DFT results

Q: What does DD-PBE0 on HSE06 geometries give for B(Mg)–Li(Mg) in periclase (MgO) (charge -1, spin 1/2, about Cs symmetry, nucleus: Mg with 6 O at 2.04 to 2.14 Å and 1 B at 2.51 Å, 2.51 Å from the atom with the most spin, mean of 2 alike)?
A: The ²⁵Mg NQCC is -1.69 MHz and the ∫(ρ↑ − ρ↓) dV over the atom's Voronoi cell is 0.005 electrons.